We ran MS-PBEl on ordered Mg0.5Cd0.5CoNiIn in #115 (at 4 GPa) and found that its density of states within about 0.2 eV of the Fermi level is 0.480 states/eV per atom, its spin polarisation near the Fermi level is -17.96 % and its largest spin moment on one atom is 1.378 μB. When dolomite-type Mg0.5Cd0.5CO3 in #148 (-3% uniaxial strain along [11-20]) is calculated with HSE06+BSE, the binding energy of the lowest direct exciton is 1.984 eV, the energy of the lowest bright exciton is 5.627 eV and the refractive index at 589 nm with excitons is 1.809. When Ga6NP4As in #156 is calculated with MACE-MPA-0 (machine-learned potential) (remark: without LO-TO splitting), the highest zone-center phonon frequency is 507 cm⁻¹. We ran MACE-MPA-0 (machine-learned potential) on Ti3Co2Cu2 in #139 (remark: without LO-TO splitting) and found that its highest zone-center phonon frequency is 288 cm⁻¹. We ran r2SCAN+D3(BJ) on Li4H16As3PC4O12 in P1 and found that its volume is 10.2 Å³ per atom. When ordered Mo0.125W0.875 in #123 is calculated with HSE06 (remark: doubtful: it includes the strain energy of another functional's geometry), the formation energy is 0.00 eV per atom. We ran HSE12s on PtSi4 in #68 (at 2.5 GPa) and found that its density of states within about 0.2 eV of the Fermi level is 0.062 states/eV per atom. When ordered MgS0.25Se0.75 in #156 is calculated with PBEsol, the formation energy is -1.26 eV per atom. We ran PBEsol on UIr2Ge2 in #139 (+1% biaxial strain in the (001) plane) (remark: not the ground state) and found that its density of states within about 0.2 eV of the Fermi level is 1.833 states/eV per atom, its spin polarisation near the Fermi level is 71.51 %, its largest spin moment on one atom is 1.994 μB, its energy relative to the unstrained cell is 3.350 meV/atom and its mean in-plane stress, positive in tension is 2.971 GPa. When CoNiSi4 in Pmmn (+1.5% biaxial strain in the (100) plane) is calculated with r2SCAN, the density of states within about 0.4 eV of the Fermi level is 0.186 states/eV per atom, the energy relative to the unstrained cell is 5.485 meV/atom and the mean in-plane stress, positive in tension is 4.731 GPa. When PdGe3P4 in #121 (on the lattice of PdSi3P4) is calculated with optB86b-vdW (remark: doubtful: the gap is so narrow that the bands may be crossed or inverted), the calculated smallest direct gap is 0.049 eV. When Nb2WMo4 in #42 (at 2 GPa) is calculated with LDA, the calculated band gap is 0.00 eV. When VPd5As in #123 is calculated with LDA (remark: without LO-TO splitting), the highest zone-center phonon frequency is 256 cm⁻¹. We ran HSE06 on Ti4MoSe8 in C2/m and found that its calculated band gap is 0.00 eV. When Hf4GaSe8 in F-43m is calculated with HSE06, the density of states within about 0.4 eV of the Fermi level is 0.338 states/eV per atom. We ran GAM on ordered Mg0.5Hg0.5GeAs2 in #82 and found that its formation energy is 0.03 eV per atom.